Computed values

HSE06 run on oxygen interstitial near the heterointerface of an amorphous La2O3 film on amorphous SiO2, interface 1, 4.4 Å inside the a-La2O3, the +2 charge state binding to 2 La and 1 Si, the -2 state to 2 La and 1 Si (remark: one site in one model; the defect moves or rebonds away from this site; this method missed its lab check) finished: isotropic hyperfine coupling constant A_iso of the 17O nucleus with the most spin density, charge state -1 = -47.5 MHz
HSE06 run on oxygen interstitial near the heterointerface of an amorphous Al2O3 film on amorphous SiO2, d = 2.0 Å from interface 1 into a-Al2O3, first shell: 1 Al / 1 O (charge +1), 3 Al (charge -2) (remark: one site in one model; this method missed its lab check) finished: isotropic hyperfine coupling constant A_iso of the 17O nucleus with the most spin density, charge state +1 = -47.7 MHz
HSE06 run on an N dangling bond (backed by three Ga) with added F near the interface of SiO2 on the polar faces of Al0.25Ga0.75N, 1.1 Å into the Al0.25Ga0.75N from interface 2, the N face, (000-1), of Al0.25Ga0.75N against SiO2 (remark: one site in one model; this method missed its lab check) finished: isotropic hyperfine coupling constant A_iso of the 17O nucleus with the most spin density, charge state +1 = -47.8 MHz